Computed values

| compound | symmetry | case | functional | result |
|---|---|---|---|---|
| SrAu4In2 | I4/mmm | - | N12 | DOS within ~0.2 eV of EF 0.306 states/eV per atom |
| AlGaTe2 | Cm, No. 8 | +3% isotropic strain within the (001) plane | HSE06+D3 | average electron effective mass 0.13 m₀ |